First-principles data

Crystal, Symmetry, Case, Method, Result
RhPd, -, "(11-20) film, about 10 Å thick, with Au for the outermost Pd", DFT (PBEsol), mean NN distance 2.626 Å; distance between the outermost atomic planes 8.359 Å; distance from a substituent to the closest unsubstituted atom of the slab 2.697 Å
(100)-oriented Rh2In5 surface, C2/m, 13.2 Å slab, DFT (r2SCAN), mean NN distance 2.716 Å; geometric slab thickness excluding atomic radii 11.50 Å; minimum distance between any two atoms 2.591 Å